Calculated properties

Q: What does r2SCAN meta-GGA give for O<sub>12</sub>PbRe<sub>4</sub> in Im-3m?
A: The 300 K resistivity of 8-nm-wide square nanowires calculated with the r²SCAN functional is 14.2 μΩ-cm.

Q: What does r2SCAN meta-GGA give for Dy2IrAg in Fm-3m?
A: The 300 K resistivity of 8-nm-wide square nanowires calculated with the r²SCAN functional is 27.3 μΩ-cm.

Q: What does r2SCAN meta-GGA give for B<sub>2</sub>TiV in Pmma?
A: The 300 K resistivity of 8-nm-wide square nanowires calculated with the r²SCAN functional is 17.5 μΩ-cm.

Q: What does r2SCAN meta-GGA give for MgNi in P4/mmm?
A: The 300 K resistivity of 8-nm-wide square nanowires calculated with the r²SCAN functional is 10.1 μΩ-cm.

Task: estimate the r2SCAN meta-GGA result for Mg5Hg3 in P63/mcm.
Answer: 300 K resistivity of 8-nm-wide square nanowires calculated with the r²SCAN functional 26.2 μΩ-cm

Q: What does r2SCAN meta-GGA give for CuSnY in P6<sub>3</sub>mc?
A: The 300 K resistivity of 8-nm-wide square nanowires calculated with the r²SCAN functional is 73.6 μΩ-cm.

Q: What does r2SCAN meta-GGA give for Cu<sub>3</sub>Ga<sub>5</sub>Y<sub>2</sub> in P4mm?
A: The 300 K resistivity of 8-nm-wide square nanowires calculated with the r²SCAN functional is 28.0 μΩ-cm.

Q: What does r2SCAN meta-GGA give for AcGe<sub>2</sub>NiSi in I4mm?
A: The 300 K resistivity of 8-nm-wide square nanowires calculated with the r²SCAN functional is 24.1 μΩ-cm.

Task: estimate the r2SCAN meta-GGA result for InNbS<sub>2</sub> in P-6m2.
Answer: 300 K resistivity of 8-nm-wide square nanowires calculated with the r²SCAN functional 83.1 μΩ-cm

Q: What does r2SCAN meta-GGA give for Al<sub>10</sub>Ga<sub>3</sub>ScZnZr in P4mm?
A: The 300 K resistivity of 8-nm-wide square nanowires calculated with the r²SCAN functional is 19.2 μΩ-cm.

Q: What does r2SCAN meta-GGA give for HfZrO in P31m?
A: The 300 K resistivity of 8-nm-wide square nanowires calculated with the r²SCAN functional is 38.9 μΩ-cm.

Q: What does r2SCAN meta-GGA give for ordered Ba<sub>0.5</sub>Ca<sub>0.5</sub>Ag<sub>5</sub> in P6/mmm?
A: The 300 K resistivity of 8-nm-wide square nanowires calculated with the r²SCAN functional is 16.4 μΩ-cm.